With PET-OMAD-S (machine-learned potential), we obtain for La5YBi2Te4 [C2] a transverse speed of sound in a polycrystal of 1.387 km/s and an elastic Debye temperature of 146.1 K.

With PBEsol, we obtain for monoclinic IrGeSe [P21, #4] a transverse speed of sound in a polycrystal of 2.881 km/s and an elastic Debye temperature of 365.3 K.

With PBEsol, we obtain for Fe5Co3PtNi [P4mm] a transverse speed of sound in a polycrystal of 2.762 km/s and an elastic Debye temperature of 409.3 K.

Calculations on triclinic Ti3Zr3N [P1, #1] with PET-OMat-S (machine-learned potential) yield a transverse speed of sound in a polycrystal of 2.753 km/s and an elastic Debye temperature of 350.3 K.

With MACE-MPA-0 (machine-learned potential), we obtain for Zr5Se2S2 [C2/m] a transverse speed of sound in a polycrystal of 2.347 km/s and an elastic Debye temperature of 282.1 K.

Calculations on Pd6BC [P312] with PET-OMAD-S (machine-learned potential) yield a transverse speed of sound in a polycrystal of 2.349 km/s and an elastic Debye temperature of 336.6 K.

With PBEsol, we obtain for Cd3AlGa2Bi3Te3 [Cm] a transverse speed of sound in a polycrystal of 1.685 km/s and an elastic Debye temperature of 175.0 K.

With MACE-MPA-0 (machine-learned potential), we obtain for monoclinic Cr2NbTaB4 [Cm, #8] a transverse speed of sound in a polycrystal of 4.439 km/s and an elastic Debye temperature of 680.8 K.

With HSE06, we obtain for orthorhombic ZnRu4Ni2Hf [Amm2, #38] a transverse speed of sound in a polycrystal of 2.562 km/s and an elastic Debye temperature of 358.8 K.

With HSE06, we obtain for MgAgLa4HgSn [Pmmm] a transverse speed of sound in a polycrystal of 1.727 km/s and an elastic Debye temperature of 184.5 K.

With SevenNet-l3i5 (machine-learned potential), we obtain for rhombohedral CdK2Cs2AsP [R3m, #160] a transverse speed of sound in a polycrystal of 1.324 km/s and an elastic Debye temperature of 125.5 K.

Calculations on LaY2Fe2Ni7 [C2] with MACE-MPA-0 (machine-learned potential) yield a transverse speed of sound in a polycrystal of 2.544 km/s and an elastic Debye temperature of 342.5 K.

Calculations on monoclinic Cu3CaSi2Ge2O12 [C2/m, #12] with MACE-MPA-0 (machine-learned potential) yield a transverse speed of sound in a polycrystal of 4.791 km/s and an elastic Debye temperature of 753.2 K.

With PET-OMat-S (machine-learned potential), we obtain for cubic CdZn3Ca8Si4 [Pm-3m, #221] a transverse speed of sound in a polycrystal of 3.002 km/s and an elastic Debye temperature of 340.9 K.

With LDA, we obtain for cubic PbZn3Se4 [Pm-3m, #221] a transverse speed of sound in a polycrystal of 2.256 km/s and an elastic Debye temperature of 274.7 K.

With LDA, we obtain for NbCo3NiAg [R3m] a transverse speed of sound in a polycrystal of 3.248 km/s and an elastic Debye temperature of 474.4 K.

With SevenNet-l3i5 (machine-learned potential), we obtain for monoclinic ordered Mo0.5W1.5S3 [Pm, #6] a transverse speed of sound in a polycrystal of 2.191 km/s and an elastic Debye temperature of 286.4 K.

Calculations on Pd4MgAl3 [Im-3m] with PET-OMAD-S (machine-learned potential) yield a transverse speed of sound in a polycrystal of 2.550 km/s and an elastic Debye temperature of 350.9 K.

With PBEsol, we obtain for monoclinic ordered In0.5Al0.5Se [Cc, #9] a transverse speed of sound in a polycrystal of 1.752 km/s and an elastic Debye temperature of 196.4 K.

With PET-OMat-S (machine-learned potential), we obtain for monoclinic AlAu3Ag4Cu [Cm, #8] a transverse speed of sound in a polycrystal of 1.335 km/s and an elastic Debye temperature of 175.5 K.

Calculations on monoclinic Cu2YLaS2Te2 [Pc, #7] with r²SCAN yield a transverse speed of sound in a polycrystal of 2.273 km/s and an elastic Debye temperature of 266.4 K.

With PET-OMat-S (machine-learned potential), we obtain for monoclinic HgCdZnS3 [Cc, #9] a transverse speed of sound in a polycrystal of 1.959 km/s and an elastic Debye temperature of 226.2 K.

With r²SCAN, we obtain for Ca2Pb2TeS3 [I4/mmm] a transverse speed of sound in a polycrystal of 2.159 km/s and an elastic Debye temperature of 237.8 K.

With PET-OMat-S (machine-learned potential), we obtain for monoclinic IrRu4Mn [Pm, #6] a transverse speed of sound in a polycrystal of 3.522 km/s and an elastic Debye temperature of 484.7 K.

With PET-OMAD-S (machine-learned potential), we obtain for SrCaAs2P4 [P1] a transverse speed of sound in a polycrystal of 2.678 km/s and an elastic Debye temperature of 317.2 K.

Calculations on cubic In4Cu4Pd4ZrHf3 [P-43m, #215] with PET-MAD-S 1.6 (machine-learned potential) yield a transverse speed of sound in a polycrystal of 2.140 km/s and an elastic Debye temperature of 278.3 K.

With PBEsol, we obtain for Ti3FeRu5Si3 [Imm2] a transverse speed of sound in a polycrystal of 4.057 km/s and an elastic Debye temperature of 574.9 K.

With PBEsol, we obtain for tetragonal Al4CoIr5 [P4/mmm, #123] a transverse speed of sound in a polycrystal of 2.906 km/s and an elastic Debye temperature of 408.6 K.

With MACE-MPA-0 (machine-learned potential), we obtain for rhombohedral NbTa5 [R-3m, #166] a transverse speed of sound in a polycrystal of 2.126 km/s and an elastic Debye temperature of 268.1 K.

With PET-MAD-S 1.6+D3(BJ) (machine-learned potential), we obtain for trigonal Ag3Sc3TeSe5 [P31m, #157] a transverse speed of sound in a polycrystal of 1.987 km/s and an elastic Debye temperature of 236.5 K.

With PBEsol, we obtain for trigonal CoIrLaO6 [P312, #149] a transverse speed of sound in a polycrystal of 2.601 km/s and an elastic Debye temperature of 375.4 K.

With EAM (force field), we obtain for triclinic Ni2Cu4Pt [P-1, #2] a transverse speed of sound in a polycrystal of 2.406 km/s and an elastic Debye temperature of 355.6 K.